{"compound": "lithium magnesium aluminum oxide LiMg14AlO16", "space_group": "P4/mmm", "method": "r2SCAN", "magnetic moment [Bohr magnetons per atom]": 0.00}
{"compound": "orthorhombic Ca2Si", "space_group": "Pnma", "method": "r²SCAN+rVV10", "magnetic moment [Bohr magnetons per atom]": 0.00}
{"compound": "strontium iron oxide Sr3Fe2O7", "space_group": "I4/mmm", "method": "r2SCAN", "remark": "the magnetic order is undecided", "magnetic moment [Bohr magnetons per atom]": 0.00}
{"compound": "La8Zn7C8Bi", "space_group": "Cm", "method": "r2SCAN", "magnetic moment [Bohr magnetons per atom]": 0.00}
{"compound": "Na4TeO5", "space_group": "P-1", "method": "r²SCAN+rVV10", "magnetic moment [Bohr magnetons per atom]": 0.00}
{"compound": "Hg2CdTe2S", "space_group": "Cmc2_1", "method": "SCAN", "magnetic moment [Bohr magnetons per atom]": 0.00}
{"compound": "cadmium zinc oxide CdZn2O3", "space_group": "Cmc2_1", "method": "r²SCAN+rVV10", "magnetic moment [Bohr magnetons per atom]": 0.00}
{"compound": "LiAg7Hf4(PO4)8", "space_group": "P1", "method": "r²SCANh", "magnetic moment [Bohr magnetons per atom]": 0.00}